First-principles data

When Sc3TaN4 (space group P63/mmc) is calculated with r²SCAN, the ε_misfit on AlN(0001) (best match with symmetry retained) is 0.3 %, the smallest commensurate supercell area on AlN(0001) with strain ≤ 2% is 8 Å², the lattice mismatch strain with AlN(0001) for the best simple match that retains symmetry is 0.3 % and the epitaxial strain on AlN(0001) (best simple match) is 0.3 %.
We ran r²SCAN on Ta6Co16Si7 (space group Fm-3m, no. 225) and found that its ε_misfit on AlN(0001) (best match with symmetry retained) is 21 %, its smallest commensurate supercell area on AlN(0001) with strain ≤ 2% is 159 Å², its lattice mismatch strain with AlN(0001) for the best simple match that retains symmetry is 21 % and its epitaxial strain on AlN(0001) (best simple match) is 21.0 %.